Computed values

- amorphous InGaZnO4 with 6.9 OH per nm², reaction O-H* + O-Zr(C5H5)(NMe2)2* → (O)2Zr(C5H5)(NMe2)* + HNMe2 (later ligand exchange; following O-H* + ZrCp(NMe2)3 → O-Zr(C5H5)(NMe2)2* + HNMe2; the grafted Zr is bonded to two O of the surface), 1.16 nm² cell: rev-vdW-DF2//r²SCAN+rVV10 (remark: not checked against measurements; one patch of a glass that a learned potential made) reaction energy to infinitely separated products (best site among those sampled) 0.83 eV